CuAu-ordered GaInP2 (No. 115), under 1.5 GPa pressure | GW (G0W0 from LDA) | theoretical VBM–CBM gap: 1.64 eV [expt.: Ga0.5In0.5P (alloy, F-43m) at ambient pressure: band gap 1.9 eV (298 K, direct, random alloy (disordered Ga/In))]